Calculated properties

Calculations on an Al atom (bonded to 3 C, and to 2 Ni and Al of the surface) of intact adsorbed AlEt3 on bare NiAl(110) (coverage 1.08 per nm²) with r2SCAN ΔSCF on r2SCAN+rVV10 geometries (remark: its lab check passed, but had no case like this) yield an Al 2p3/2 CLS relative to the substrate component of -0.14 eV, an Al 2p3/2 CLS in the initial-state approximation, relative to the substrate peak of -0.66 eV and a final-state contribution to the Al 2p3/2 core-level shift relative to the substrate peak of 0.52 eV.

Calculations on a surface Al atom (bonded to 3 O, and to Cl of the adsorbate; 0.2 Å above the adsorbate-free surface's top heavy atom; one of 2 alike) beside intact adsorbed SiH2Cl2 on bare α-Al2O3 (0001) substrate (adsorption density 0.73 nm⁻²) with HSE06 ΔSCF on r2SCAN+rVV10 geometries (remark: its lab check passed, but had no case like this; at best metastable, as a reacted form is lower) yield an Al 2p3/2 CLS relative to the substrate component of 0.30 eV.

With PBEsol ΔSCF on r2SCAN+rVV10 geometries, we obtain for a surface Al atom (bonded to 6 Ru and 3 Al, and to In of the adsorbate; level with the adsorbate-free surface's top heavy atom; one of 2 alike) beside reacted InMe3 (split into CH3In (on Al and Ru) and 2 × CH3 (on Al and Ru)) on bare (110) face of RuAl (adsorption density 1.00 nm⁻²) (remark: its lab check passed, but had no case like this; other products may be lower) an Al 2p3/2 CLS relative to the substrate component of 0.29 eV.

Calculations on a surface Al atom (bonded to 3 N and F; 1.8 Å below the adsorbate-free surface's top heavy atom) beside reacted AlMe2Cl (split into C2H6Al (on Al and F) and Cl (on Al)) on AlN(0001) with 3/4 ML of F (1 ML = one per top-layer Al atom) (adsorption density 1.00 nm⁻²) with PBEsol ΔSCF on r2SCAN+rVV10 geometries (remark: its lab check passed, but had no case like this; the slab has an unscreened polarization field; the slab's own field lowers the top's lines by roughly 0.55 eV against the substrate's; other products may be lower) yield an Al 2p3/2 CLS relative to the substrate component of 0.85 eV.